Calculated properties

- Ba2PdAg in Fm-3m, (1 1 0) facet: r²SCAN surface energy σ 0.5 J/m2
- Nb3Os2CuSn3 in Cc, (130) surface: r²SCAN (remark: may be polar) surface energy σ 2.0 J/m2
- SrAu in Pm-3m, (2 1 1) facet: GGA-PBE surface energy σ 0.5 J/m2
- ThOsSi3 in I4mm, (1 1 0) facet: r²SCAN surface energy σ 1.7 J/m2